S1 Se2 Sr3 (P3̄m1) | PET-MAD-S 1.6 (machine-learned potential) | Voigt–Reuss–Hill shear modulus: 31.56 GPa | E_Hill: 77.43 GPa | elastic stiffness c11: 87.19 GPa | elastic stiffness c12: 24.05 GPa | elastic stiffness c13: 30.69 GPa | elastic stiffness c33: 79.59 GPa
B1 MgSe, -3% uniaxial deformation along [111] | OFR2 | cell volume per atom: 19.6 A^3/atom
BaSr2Hf3O9 (P4/mmm) | mBEEF (remark: doubtful) | orientationally averaged effective hole mass (harmonic average): 1.395 m_e
Hf4SbC2As (P-6m2) | DFT (PBEsol) | ΔEf: -0.94 eV per atom
HgZnTe2 (P-4m2), -3% biaxial strain in the (001) plane | GW (G₀W₀@r2SCAN) | calculated smallest valence-to-conduction band gap at the same k-point: 0.791 eV
NbPd₄ intermetallic (I4/m) | DFT (PBEsol) | compression modulus: 218 GPa
As8 Ge4 Mg1 Zn3 (P1) | hybrid DFT (HSE06) | ΔEf: -0.25 eV per atom
strontium manganese tin oxide (Sr₂MnSnO₆) (I4/m), ε_biax = -1.2% in the (001) plane | hybrid DFT (HSE06) | lowest zone-centre optic mode frequency (negative when imaginary): 79.52 cm-1
Y₃PdGa₂ intermetallic (P4/mmm) | mBEEF | ΔEf: -0.77 eV per atom
WTa₂Ru₅ intermetallic (Fmm2) | DFT (r2SCAN) | calculated bandgap: 0.00 eV
Ga4 Hg1 P4 Se1 (R3m) | DFT (PBEsol) | lowest zone-centre optic mode frequency (negative when imaginary): 23.13 cm-1
C2 La1 N1 Sc2 (P3̄m1), with the lattice vectors of LaSc₂NO₂ | HISS (remark: without LO-TO splitting) | highest Γ-point phonon frequency: 632 cm-1
francium potassium yttrium iodide (Fr₂KYI₆) (Fm3̄m) | LDA+SOC (remark: without LO-TO splitting) | highest Γ-point phonon frequency: 182 cm-1
SrLiIn4Pd2 (Immm) | hybrid DFT (HSE06) | density of states within about 0.2 eV of the Fermi energy: 0.332 states/eV per atom
Ag₂CuAl₃ intermetallic (Pm) | BEEF-vdW | cell volume per atom: 16.2 A^3/atom
calcium magnesium bismuth chloride (CaMgBiCl) (R3̄m) | HSE06+D3 | density ρ: 4.606 g/cm3 | average nearest-neighbour interatomic distance: 2.880 Å | a-axis length: 4.681 Å | cell parameter along the c axis: 35.19 Å | mean bond length between the Bi site and its 7 nearest neighbours: 3.081 Å